- methylated amorphous SiO₂ with 2.8 × 10¹⁴ Si-CH₃/cm² and 1.4 × 10¹⁴ OH/cm² (SiOCH model), reaction O-H* + BuCHCH2 → O-(BuCHCH2·H)* (BuCHCH2 = 1-hexene), surface cell area 1.45 nm²: r2SCAN+rVV10 (remark: one patch of a glass that a learned potential made; the slab may have a lower form) q_Bader of the reacting O atom at the transition state -1.49 e, q_Bader of the reacting H atom at the transition state 0.34 e
- amorphous Al₂O₃ with 7.2×10¹⁴ OH/cm², reaction Mo(cht)(CO)3 → Mo(cht)(CO)2* + CO (Mo(cht)(CO)3 = tricarbonyl(cycloheptatriene)molybdenum) at a full inhibitor layer of (dimethylamino)trimethylsilane (bound by SiMe3(NMe2) + H* → SiC3H9* + C2H7N; 2.7 per nm²), less one molecule per cell,, surface cell area 1.11 nm²: r2SCAN+rVV10 (remark: an unconfirmed saddle; one patch of a glass that a learned potential made; the slab has a lower form) q_Bader of the reacting O atom at the transition state -1.35 e, q_Bader of the reacting Mo atom at the transition state 1.47 e, q_Bader of the reacting C atom at the transition state 1.13 e
- amorphous HfO₂ with 6.7×10¹⁴ OH/cm², reaction C4H7O2* + H* → C3H8 + CO2* at a full inhibitor layer of butanoic acid (bound by nPrCOOH + OH* → C4H7O2* + H2O; 5.0 per nm²), surface cell area 1.19 nm²: r2SCAN+rVV10 (remark: one patch of a glass that a learned potential made) q_Bader of the reacting O atom at the transition state -1.26 e, q_Bader of the reacting H atom at the transition state 0.36 e